DFT results

ZrMo₂B₂ (space group I4/mmm, No. 139), on the lattice of ZrV2B2; DFT-PBEsol; c-axis resistivity scaling figure of merit (ρ_0λ) 10.03 10⁻¹⁶ Ω m²
SrMgRh2Ge2 (space group P-3m1), on the lattice of CaMgRh2Ge2; DFT-PBEsol; c-axis resistivity scaling figure of merit (ρ_0λ) 22.43 10⁻¹⁶ Ω m²